DFT results

tetragonal barium tungstate, [001]–[110] shear strain: +4.5% by PBEsol -> ΔE vs. the undeformed cell 2.794 meV/atom, shear stress τ 1.194 GPa
strontium orthovanadate (space group C2), (001) plane strained biaxially by -1.6% by PET-OMAD-S+D3(BJ) (machine-learned potential) -> ΔE vs. the undeformed cell 3.206 meV/atom, mean in-plane normal stress in the tension-positive convention -2.450 GPa